First-principles data

Formula; Space group; Functional; Result
RbTlSnBr4; I4mm; r2SCAN+rVV10; "density-of-states mass of conduction electrons 1.1 mₑ; effective density of states in the conduction band at 300 K 3e+19 cm^-3; energy separation between the two lowest conduction bands 0.00 eV; m_h* 0.15 mₑ; hole DOS effective mass 0.58 mₑ; valence band effective density of states N_v at 300 K 1.1e+19 cm^-3"
CaPdBi2; Cmcm; r2SCAN+rVV10; "second-order elastic constant C11 82.9 GPa; second-order elastic constant C12 51.5 GPa; second-order elastic constant C13 51.9 GPa; second-order elastic constant C22 107 GPa; second-order elastic constant C23 47.1 GPa; second-order elastic constant C33 102 GPa"